Computed values

r²SCAN gives an In atom (bonded to 6 O; 2.32 Å from the defect) at interstitial H (charge -1; as a hydroxyl; nearest metals In at 2.3 Å, Ga at 2.5 Å, In at 2.5 Å, Ga at 2.8 Å and Zn at 3.0 Å) in amorphous InGaZnO4 (cooled at 3 K/ps) (remark: such values missed their lab check, which had only other elements; a learned potential made the glass; metals trap two of the electrons, and in HSE06 such forms are almost never as stable as charge +1) a nuclear quadrupole interaction constant C_Q(¹¹⁵In) of -160 MHz and an asymmetry parameter of the nuclear quadrupole interaction of 0.23.